DFT results

[rev-vdW-DF2//r2SCAN+rVV10] bare Cu(111) slab, reaction [C6H4N3]* + Hf(NMe2)4 → NMe2* + [C6H4N3]Hf(NMe2)3* (Hf(NMe2)4 = tetrakis(dimethylamido)hafnium) at a full inhibitor layer of benzotriazole (bound by benzotriazole → C6H4N3* + ½ H2; 4.7 per nm²), less one molecule per cell,, 1.48 nm² cell (remark: not checked against measurements; an unconfirmed saddle): apparent activation energy relative to the separated reactants = 1.78 eV, activation energy E_a referenced to the adsorbed state = 2.32 eV